Computed values

An O atom (neighbours Ga at 1.82 Å (which has 4 O), Ga at 1.84 Å (4 O), In at 2.25 Å (6 O)) in amorphous In-Ga-Zn oxide (In:Ga:Zn = 2:3:1) (defect-free, quenched sample 3, 1 eV broadening, energy scale calibrated to ZnO's measured peak) was studied in r2SCAN with half a core hole (remark: such values missed their lab check; a learned potential made the glass), where its X-ray absorption onset E_onset at the O K edge (0.25 Mb criterion) equals 532.57 eV, its O K-edge XAS intensity-weighted average energy (IWAE, 528–548 eV) equals 539.02 eV, its oxygen K-edge absorption peak energy (1st of 3 peaks) equals 535.2 eV, its hν at the 2nd of 3 O K-edge absorption maxima equals 537.6 eV and its energy of the 3rd of 3 peaks in the O K-edge XAS spectrum equals 539.3 eV.

An O atom (neighbours In at 2.06 Å (which has 6 O), In at 2.10 Å (5 O), In at 2.15 Å (6 O)) in amorphous oxide of In and Zn in the atomic ratio 2:1 (defect-free, quenched sample 1, 1 eV broadening, energy scale calibrated to ZnO's measured peak) was studied in r2SCAN with half a core hole (remark: such values missed their lab check; a learned potential made the glass), where its X-ray absorption onset E_onset at the O K edge (0.25 Mb criterion) equals 530.88 eV, its O K-edge XAS intensity-weighted average energy (IWAE, 528–548 eV) equals 538.29 eV, its oxygen K-edge absorption peak energy (1st of 3 peaks) equals 533.0 eV, its hν at the 2nd of 3 O K-edge absorption maxima equals 536.8 eV and its energy of the 3rd of 3 peaks in the O K-edge XAS spectrum equals 539.4 eV.

Within r2SCAN with half a core hole, an O atom (neighbours Ga at 1.91 Å (which has 4 O), Ga at 1.94 Å (5 O), Ga at 2.02 Å (4 O), Zn at 2.35 Å (4 O)) in amorphous oxide of Ga and Zn in the atomic ratio 1:2 (defect-free, quenched sample 7, rearranged to a lower form, 1 eV broadening, energy scale calibrated to ZnO's measured peak) (remark: such values missed their lab check; a learned potential made the glass) is found to have a X-ray absorption onset E_onset at the O K edge (0.25 Mb criterion) of 532.80 eV, an O K-edge XAS intensity-weighted average energy (IWAE, 528–548 eV) of 538.98 eV, an oxygen K-edge absorption peak energy (1st of 3 peaks) of 535.2 eV, a hν at the 2nd of 3 O K-edge absorption maxima of 537.7 eV and an energy of the 3rd of 3 peaks in the O K-edge XAS spectrum of 547.3 eV.

An O atom (of a hydroxyl; neighbours Ga at 1.88 Å (which has 4 O), Ga at 1.94 Å (5 O); H at 0.976 Å; 0.98 Å from the defect) at interstitial H (charge +1; as a hydroxyl; nearest metals Ga at 2.4 Å, Ga at 2.5 Å, Ga at 3.0 Å, Ga at 3.1 Å and Ga at 3.2 Å) in amorphous Ga2O3 (1 eV broadening, energy scale calibrated to ZnO's measured peak) was studied in r2SCAN with half a core hole (remark: such values missed their lab check; a learned potential made the glass), where its X-ray absorption onset E_onset at the O K edge (0.25 Mb criterion) equals 534.74 eV, its O K-edge XAS intensity-weighted average energy (IWAE, 528–548 eV) equals 540.47 eV, its oxygen K-edge absorption peak energy (1st of 2 peaks) equals 538.5 eV and its hν at the 2nd of 2 O K-edge absorption maxima equals 541.0 eV.

Within LAK with a full core hole on r2SCAN geometries, the mean spectrum of 8 random O atoms in amorphous InGaZnO4 of low density (5.24 g/cm³) (defect-free, quenched sample 8, 1 eV broadening, energy scale calibrated to ZnO's measured peak) (remark: such values missed their lab check; a learned potential made the glass) is found to have a X-ray absorption onset E_onset at the O K edge (0.25 Mb criterion) of 531.77 eV, an O K-edge XAS intensity-weighted average energy (IWAE, 528–548 eV) of 538.30 eV, an oxygen K-edge absorption peak energy (1st of 2 peaks) of 534.1 eV and a hν at the 2nd of 2 O K-edge absorption maxima of 537.5 eV.

An O atom (neighbours Ga at 1.82 Å (which has 4 O), Zn at 1.97 Å (4 O), Zn at 2.04 Å (4 O), Zn at 2.07 Å (4 O)) in amorphous oxide of Ga and Zn in the atomic ratio 1:5 (defect-free, quenched sample 5, 1 eV broadening, energy scale calibrated to ZnO's measured peak) was studied in LAK with a full core hole on r2SCAN geometries (remark: such values missed their lab check; a learned potential made the glass), where its X-ray absorption onset E_onset at the O K edge (0.25 Mb criterion) equals 532.56 eV, its O K-edge XAS intensity-weighted average energy (IWAE, 528–548 eV) equals 538.53 eV and its energy of the sole O K-edge XANES peak equals 537.7 eV.

Within r2SCAN with half a core hole, an O atom (neighbours Ga at 1.82 Å (which has 4 O), Zn at 1.92 Å (4 O), In at 2.06 Å (5 O)) in amorphous oxide with a metal composition of In:Ga:Zn = 2:1:1 (defect-free, quenched sample 7, 1 eV broadening, energy scale calibrated to ZnO's measured peak) (remark: such values missed their lab check; a learned potential made the glass) is found to have a X-ray absorption onset E_onset at the O K edge (0.25 Mb criterion) of 532.31 eV, an O K-edge XAS intensity-weighted average energy (IWAE, 528–548 eV) of 538.91 eV, an oxygen K-edge absorption peak energy (1st of 4 peaks) of 534.6 eV, a hν at the 2nd of 4 O K-edge absorption maxima of 536.5 eV, an energy of the 3rd of 4 peaks in the O K-edge XAS spectrum of 539.2 eV and an O K-edge XANES peak energy (peak 4 of 4) of 543.8 eV.

Within r2SCAN with half a core hole, an O atom (neighbours Zn at 1.92 Å (which has 4 O), Zn at 1.94 Å (5 O), Zn at 1.97 Å (5 O), Zn at 2.01 Å (5 O)) in amorphous oxide with a metal composition of In:Ga:Zn = 1:3:6 (defect-free, quenched sample 5, 1 eV broadening, energy scale calibrated to ZnO's measured peak) (remark: such values missed their lab check; a learned potential made the glass) is found to have a X-ray absorption onset E_onset at the O K edge (0.25 Mb criterion) of 531.89 eV, an O K-edge XAS intensity-weighted average energy (IWAE, 528–548 eV) of 539.30 eV, an oxygen K-edge absorption peak energy (1st of 2 peaks) of 535.0 eV and a hν at the 2nd of 2 O K-edge absorption maxima of 543.5 eV.

Within r2SCAN with a full core hole, an O atom (of a hydroxyl; neighbours Ga at 1.92 Å (which has 4 O), Ga at 1.94 Å (5 O); H at 0.990 Å; 0.99 Å from the defect) at interstitial H (charge +1; as a hydroxyl; nearest metals Ga at 2.4 Å, Ga at 2.4 Å, Ga at 2.6 Å, Ga at 2.9 Å and Ga at 2.9 Å) in amorphous oxide of Ga and Zn in the atomic ratio 2:1 (1 eV broadening, energy scale calibrated to ZnO's measured peak) (remark: such values missed their lab check; a learned potential made the glass; includes a lasting rearrangement of the glass) is found to have a X-ray absorption onset E_onset at the O K edge (0.25 Mb criterion) of 534.24 eV, an O K-edge XAS intensity-weighted average energy (IWAE, 528–548 eV) of 539.60 eV, an oxygen K-edge absorption peak energy (1st of 2 peaks) of 536.3 eV and a hν at the 2nd of 2 O K-edge absorption maxima of 538.8 eV.

Within r2SCAN with a full core hole, an O atom (neighbours Zn at 1.86 Å (which has 4 O), In at 2.03 Å (5 O), In at 2.12 Å (5 O); 2.11 Å from the defect) at an O vacancy (charge +2; the missing O was bonded to 3 In; nearest metals In at 2.1 Å, In at 2.1 Å, In at 2.7 Å, Zn at 3.0 Å and In at 3.8 Å) in amorphous oxide of In and Zn in the atomic ratio 5:1 (1 eV broadening, energy scale calibrated to ZnO's measured peak) (remark: such values missed their lab check; a learned potential made the glass) is found to have a X-ray absorption onset E_onset at the O K edge (0.25 Mb criterion) of 531.68 eV, an O K-edge XAS intensity-weighted average energy (IWAE, 528–548 eV) of 538.54 eV, an oxygen K-edge absorption peak energy (1st of 2 peaks) of 534.3 eV and a hν at the 2nd of 2 O K-edge absorption maxima of 538.1 eV.

Within r2SCAN with half a core hole, an O atom (neighbours Ga at 1.91 Å (which has 5 O), Ga at 2.00 Å (5 O), In at 2.10 Å (5 O)) in amorphous In-Ga oxide (In:Ga = 1:2) (defect-free, quenched sample 3, 1 eV broadening, energy scale calibrated to ZnO's measured peak) (remark: such values missed their lab check; a learned potential made the glass) is found to have a X-ray absorption onset E_onset at the O K edge (0.25 Mb criterion) of 531.75 eV, an O K-edge XAS intensity-weighted average energy (IWAE, 528–548 eV) of 539.12 eV, an oxygen K-edge absorption peak energy (1st of 5 peaks) of 533.3 eV, a hν at the 2nd of 5 O K-edge absorption maxima of 534.8 eV, an energy of the 3rd of 5 peaks in the O K-edge XAS spectrum of 538.1 eV and an O K-edge XANES peak energy (peak 4 of 5) of 540.7 eV.

Within r2SCAN with a full core hole, an O atom (neighbours Zn at 1.88 Å (which has 4 O), Ga at 1.88 Å (4 O), Ga at 1.90 Å (5 O); 2.03 Å from the defect) at an O vacancy (charge +2; the missing O was bonded to 1 In, 2 Ga and 1 Zn; nearest metals Ga at 1.9 Å, Zn at 2.2 Å, In at 2.3 Å, Ga at 2.4 Å and Ga at 3.5 Å) in amorphous In-Ga-Zn oxide (In:Ga:Zn = 1:4:1) (1 eV broadening, energy scale calibrated to ZnO's measured peak) (remark: such values missed their lab check; a learned potential made the glass; includes a lasting rearrangement of the glass) is found to have a X-ray absorption onset E_onset at the O K edge (0.25 Mb criterion) of 532.33 eV, an O K-edge XAS intensity-weighted average energy (IWAE, 528–548 eV) of 538.72 eV, an oxygen K-edge absorption peak energy (1st of 3 peaks) of 534.3 eV, a hν at the 2nd of 3 O K-edge absorption maxima of 538.0 eV and an energy of the 3rd of 3 peaks in the O K-edge XAS spectrum of 541.0 eV.

An O atom (of a hydroxyl; neighbours Ga at 1.88 Å (which has 4 O), Ga at 1.89 Å (5 O); H at 1.043 Å; 1.04 Å from the defect) at interstitial H (charge +1; as a hydroxyl; nearest metals Ga at 2.3 Å, Ga at 2.6 Å, Ga at 2.8 Å, Ga at 2.8 Å and Ga at 2.8 Å) in amorphous oxide of In and Ga in the atomic ratio 1:5 (1 eV broadening, energy scale calibrated to ZnO's measured peak) was studied in r2SCAN with half a core hole (remark: such values missed their lab check; a learned potential made the glass), where its X-ray absorption onset E_onset at the O K edge (0.25 Mb criterion) equals 534.29 eV, its O K-edge XAS intensity-weighted average energy (IWAE, 528–548 eV) equals 540.58 eV, its oxygen K-edge absorption peak energy (1st of 2 peaks) equals 536.3 eV and its hν at the 2nd of 2 O K-edge absorption maxima equals 543.0 eV.

An O atom (neighbours Ga at 1.83 Å (which has 4 O), Zn at 1.97 Å (4 O), Zn at 2.07 Å (4 O), Zn at 2.31 Å (4 O)) in amorphous oxide of Ga and Zn in the atomic ratio 1:1 (defect-free, quenched sample 3, 1 eV broadening, energy scale calibrated to ZnO's measured peak) was studied in r2SCAN with half a core hole (remark: such values missed their lab check; a learned potential made the glass), where its X-ray absorption onset E_onset at the O K edge (0.25 Mb criterion) equals 532.30 eV, its O K-edge XAS intensity-weighted average energy (IWAE, 528–548 eV) equals 538.83 eV and its energy of the sole O K-edge XANES peak equals 538.0 eV.

An O atom (neighbours Zn at 1.87 Å (which has 3 O), Zn at 1.99 Å (4 O), Zn at 2.00 Å (4 O), Zn at 2.03 Å (4 O); 2.8 Å from the defect) at an O vacancy (charge +2; the missing O was bonded to 1 In and 3 Zn; nearest metals Zn at 1.6 Å, Zn at 2.2 Å, Zn at 2.2 Å, In at 3.2 Å and In at 3.3 Å) in amorphous oxide of In and Zn in the atomic ratio 1:2 (1 eV broadening, energy scale calibrated to ZnO's measured peak) was studied in LAK with a full core hole on r2SCAN geometries (remark: such values missed their lab check; a learned potential made the glass; includes a lasting rearrangement of the glass), where its X-ray absorption onset E_onset at the O K edge (0.25 Mb criterion) equals 532.06 eV, its O K-edge XAS intensity-weighted average energy (IWAE, 528–548 eV) equals 538.53 eV, its oxygen K-edge absorption peak energy (1st of 4 peaks) equals 533.9 eV, its hν at the 2nd of 4 O K-edge absorption maxima equals 536.9 eV, its energy of the 3rd of 4 peaks in the O K-edge XAS spectrum equals 542.4 eV and its O K-edge XANES peak energy (peak 4 of 4) equals 547.3 eV.

The O atom (of those within 4 Å) whose 1s level changes most at an O vacancy (charge +2) in amorphous oxide of In and Zn in the atomic ratio 1:5 was studied in r2SCAN with a full core hole (remark: such values missed their lab check; a learned potential made the glass; some sites aren't minima in HSE06; some sites include a lasting rearrangement of the glass), where its O K-edge XAS onset energy averaged over 25 sites (at a cross section of 0.25 Mb, broadened by 1 eV, aligned to the experimental ZnO peak) equals 531.74 eV, its 25-site minimum of the O K-shell photoabsorption threshold Eth (0.25 Mb crossing, 1 eV smearing, calibrated to the experimental ZnO peak position) equals 530.27 eV, its max E_onset of the O K edge (25 sites, σ_abs = 0.25 Mb, broadening 1 eV, aligned to exp. ZnO peak) equals 532.29 eV, its SD (1σ) of the O K-edge XANES onset energy over 25 sites equals 0.42 eV, its onset energy of oxygen K-shell absorption (0.25 Mb crossing, 1 eV spectral broadening, calibrated with the measured ZnO peak, average of the 3 atoms with bonds to 2 In and 2 Zn) equals 531.57 eV and its onset energy of oxygen K-shell absorption (0.25 Mb crossing, 1 eV spectral broadening, calibrated with the measured ZnO peak, average of the 11 atoms with bonds to 1 In and 3 Zn) equals 531.60 eV.

An O atom (neighbours Ga at 1.84 Å (which has 4 O), Ga at 1.89 Å (5 O), Zn at 2.02 Å (5 O)) in amorphous Ga-Zn oxide (Ga:Zn = 5:1) (defect-free, quenched sample 8, 1 eV broadening, energy scale calibrated to ZnO's measured peak) was studied in r2SCAN with half a core hole (remark: such values missed their lab check; a learned potential made the glass), where its X-ray absorption onset E_onset at the O K edge (0.25 Mb criterion) equals 532.72 eV, its O K-edge XAS intensity-weighted average energy (IWAE, 528–548 eV) equals 538.99 eV, its oxygen K-edge absorption peak energy (1st of 2 peaks) equals 536.4 eV and its hν at the 2nd of 2 O K-edge absorption maxima equals 538.0 eV.

Within r2SCAN with half a core hole, an O atom (neighbours Ga at 1.87 Å (which has 4 O), Zn at 2.04 Å (4 O), In at 2.14 Å (5 O), In at 2.38 Å (6 O)) in amorphous oxide with a metal composition of In:Ga:Zn = 2:1:2 (defect-free, quenched sample 5, 1 eV broadening, energy scale calibrated to ZnO's measured peak) (remark: such values missed their lab check; a learned potential made the glass) is found to have a X-ray absorption onset E_onset at the O K edge (0.25 Mb criterion) of 532.45 eV, an O K-edge XAS intensity-weighted average energy (IWAE, 528–548 eV) of 538.63 eV, an oxygen K-edge absorption peak energy (1st of 2 peaks) of 535.1 eV and a hν at the 2nd of 2 O K-edge absorption maxima of 537.1 eV.

Within r2SCAN with half a core hole, an O atom (neighbours In at 2.07 Å (which has 5 O), In at 2.08 Å (5 O), In at 2.24 Å (6 O)) in amorphous oxide of In and Ga in the atomic ratio 2:1 (defect-free, quenched sample 5, 1 eV broadening, energy scale calibrated to ZnO's measured peak) (remark: such values missed their lab check; a learned potential made the glass) is found to have a X-ray absorption onset E_onset at the O K edge (0.25 Mb criterion) of 530.52 eV, an O K-edge XAS intensity-weighted average energy (IWAE, 528–548 eV) of 538.31 eV, an oxygen K-edge absorption peak energy (1st of 4 peaks) of 532.7 eV, a hν at the 2nd of 4 O K-edge absorption maxima of 537.1 eV, an energy of the 3rd of 4 peaks in the O K-edge XAS spectrum of 539.5 eV and an O K-edge XANES peak energy (peak 4 of 4) of 543.0 eV.

An O atom (neighbours Ga at 1.85 Å (which has 4 O), Ga at 1.88 Å (4 O), Zn at 1.96 Å (4 O); 3.54 Å from the defect) at an O vacancy (charge 0; the missing O was bonded to 1 Ga and 3 Zn; nearest metals Zn at 1.2 Å, Ga at 1.4 Å, Zn at 3.0 Å, Zn at 3.2 Å and Ga at 3.2 Å) in amorphous In-Ga-Zn oxide (In:Ga:Zn = 1:3:2) (1 eV broadening, energy scale calibrated to ZnO's measured peak) was studied in r2SCAN with a full core hole (remark: such values missed their lab check; a learned potential made the glass; includes a lasting rearrangement of the glass), where its X-ray absorption onset E_onset at the O K edge (0.25 Mb criterion) equals 532.80 eV, its O K-edge XAS intensity-weighted average energy (IWAE, 528–548 eV) equals 538.62 eV, its oxygen K-edge absorption peak energy (1st of 2 peaks) equals 534.8 eV and its hν at the 2nd of 2 O K-edge absorption maxima equals 542.8 eV.

Within r2SCAN with a full core hole, a hydroxyl's O at interstitial H (charge +1) in amorphous In-Ga-Zn oxide (In:Ga:Zn = 3:1:2) (remark: such values missed their lab check; a learned potential made the glass; some sites aren't minima in HSE06; some sites include a lasting rearrangement of the glass) is found to have a photon energy at which the O K-edge absorption cross-section rises to 0.25 Mb (mean of the 6 sites where the absorber is bonded to 3 In, 1 eV broadening, calibrated on the experimental ZnO peak) of 533.14 eV, an O K-edge NEXAFS centroid position (528 to 548 eV, broadened by 1 eV, energy axis calibrated on the experimental ZnO peak, mean of 29 absorbing sites) of 539.32 eV, a spectral centre of mass of the O K-edge absorption (528 to 548 eV, 1 eV smearing, calibrated using the measured peak of ZnO, minimum among 29 sites) of 538.62 eV, a centre of gravity of the oxygen K-edge X-ray absorption from 528 to 548 eV, with 1 eV broadening and the energy scale set by the measured ZnO peak, largest of 29 site values of 540.17 eV, an O K-edge NEXAFS centroid variability between sites (1 SD, n = 29) of 0.30 eV and a center of gravity of the O K-edge absorption from 528 to 548 eV (mean of the 3 sites coordinated to 2 In, 1 eV broadening, energy scale calibrated to the measured ZnO peak) of 539.23 eV.

An O atom (neighbours Ga at 1.86 Å (which has 4 O), Ga at 1.96 Å (5 O), In at 2.24 Å (6 O), Ga at 2.33 Å (5 O)) in amorphous oxide with a metal composition of In:Ga:Zn = 2:1:3 (defect-free, quenched sample 1, 1 eV broadening, energy scale calibrated to ZnO's measured peak) was studied in LAK with a full core hole on r2SCAN geometries (remark: such values missed their lab check; a learned potential made the glass), where its X-ray absorption onset E_onset at the O K edge (0.25 Mb criterion) equals 532.50 eV, its O K-edge XAS intensity-weighted average energy (IWAE, 528–548 eV) equals 538.43 eV, its oxygen K-edge absorption peak energy (1st of 2 peaks) equals 534.4 eV and its hν at the 2nd of 2 O K-edge absorption maxima equals 540.5 eV.

An O atom (neighbours Zn at 1.98 Å (which has 4 O), In at 2.10 Å (5 O), In at 2.26 Å (5 O), In at 2.28 Å (5 O)) in amorphous oxide with a metal composition of In:Ga:Zn = 5:1:3 (defect-free, quenched sample 5, 1 eV broadening, energy scale calibrated to ZnO's measured peak) was studied in r2SCAN with a full core hole (remark: such values missed their lab check; a learned potential made the glass), where its X-ray absorption onset E_onset at the O K edge (0.25 Mb criterion) equals 531.61 eV, its O K-edge XAS intensity-weighted average energy (IWAE, 528–548 eV) equals 538.32 eV, its oxygen K-edge absorption peak energy (1st of 2 peaks) equals 533.6 eV and its hν at the 2nd of 2 O K-edge absorption maxima equals 539.1 eV.

Within LAK with a full core hole on r2SCAN geometries, the O atom (of those within 4 Å) whose 1s level changes most at an O vacancy (charge 0) in amorphous In-Ga-Zn oxide (In:Ga:Zn = 1:1:2) (remark: such values missed their lab check; a learned potential made the glass; some sites may ionize in a larger cell; some sites aren't minima in HSE06; some sites include a lasting rearrangement of the glass) is found to have a 3-site average of the K-shell photoabsorption threshold Eth of O in a coordination environment of 1 In, 1 Ga and 1 Zn (0.25 Mb crossing, 1 eV smearing, calibrated to the experimental ZnO peak position) of 531.67 eV, a 7-site average of the K-shell photoabsorption threshold Eth of O in a coordination environment of 1 In, 1 Ga and 2 Zn (0.25 Mb crossing, 1 eV smearing, calibrated to the experimental ZnO peak position) of 531.93 eV, an onset energy of oxygen K-shell absorption (0.25 Mb crossing, 1 eV spectral broadening, calibrated with the measured ZnO peak, average of the 3 atoms with bonds to 1 In and 3 Zn) of 531.82 eV, an O K-edge NEXAFS centroid position (528 to 548 eV, broadened by 1 eV, energy axis calibrated on the experimental ZnO peak, mean of 32 absorbing sites) of 538.47 eV, a spectral centre of mass of the O K-edge absorption (528 to 548 eV, 1 eV smearing, calibrated using the measured peak of ZnO, minimum among 32 sites) of 537.89 eV and a centre of gravity of the oxygen K-edge X-ray absorption from 528 to 548 eV, with 1 eV broadening and the energy scale set by the measured ZnO peak, largest of 32 site values of 538.92 eV.